First-principles data

Compound	Symmetry	System	Functional	Remark	Result
TaRuNiAl	P4mm	-	PET-OMat-S (machine-learned potential)	-	elastic constant C44 74.92 GPa; Poisson's ratio from the Hill-averaged bulk and shear moduli 0.360; longitudinal wave speed cL in a polycrystal 5.026 km s⁻¹; S-wave velocity of the polycrystalline material 2.349 km s⁻¹; Debye temperature from elastic constants 324.9 K
D022 TaAl₃	-	neutral Ta-site vacancy, supercell size: 36 atoms, chemical potential limit: Ta-rich	GGA-PBE	-	E_f 1.81 eV
CsKAs2F12	P-1	Si substituting for As, 25% Si	r²SCAN	-	M_tot per cell 1 Bohr magnetons; largest local magnetic moment (spin contribution) 0.171 Bohr magnetons
BaTe	-	(110) slab, about 10 Å thick, with cadmium in place of the outermost barium	GGA-PBEsol	-	ionization potential (IP) 5.71 eV
In₃P₂As (010) surface	Imm2	6.4 Å thick film	MS2	doubtful: it includes the strain energy of another functional's geometry	surface energy γ 0.71 J m-2
ordered Hf₀.₈Ti₀.₂N (110) surface	I4/mmm	4.5 Å thick film	GGA-PBEsol	-	vacuum work function 2.85 eV
polar corundum GaFeO₃	-	-	PET-OMat-S (machine-learned potential)	not the ground state	volume per atom 10.4 Å3/atom
ordered Sn₀.₃₇₅Si₀.₆₂₅	Pm	-	r²SCAN	-	electron band mass 0.20 m0
In₃Al₂GaS₃Se₃	-	2D form	PET-MAD-S 1.6 (machine-learned potential)	doubtful: the cell and its end members may not have kept one structure	mixing enthalpy ΔH_mix with respect to InGaSSe and InAlSSe in the same 2D structure -3.209 meV atom⁻¹
Al2GaP2As	P3m1	(11-20) surface, 3.9 Å film	SCAN	-	ionization potential (IP) 6.06 eV
3C-SiC (110) surface	F4̄3m	d_slab = 4.6 Å, hydrogen termination	PET-OMat-S (machine-learned potential)	-	γ (relative to bulk and molecular H₂) -0.203 J m-2
OsSe₂ (010) surface	Pnnm	8.9 Å thick film	GGA-PBEsol	-	vacuum work function 4.90 eV
GaVC₂	R3m	Hf substitutional on vanadium, 1 out of 7	PET-OMat-S (machine-learned potential)	-	substitutional energy -0.57 eV
FeGa₃ (001) surface	P4₂/mnm	6.5 Å thick film	MACE-MPA-0 (machine-learned potential)	-	surface energy γ 1.26 J m-2
B11 TiCu (101) surface	-	8.3 Å thick film	GGA-PBEsol	-	vacuum work function 3.95 eV
CsCl-type CoAl (110) surface	-	6.0 Å thick film	GGA-PBE	-	mean nearest-neighbour (NN) spacing 2.446 Å; separation of the film's two opposite outermost atomic planes 4.203 Å; minimum nearest-neighbour distance 2.414 Å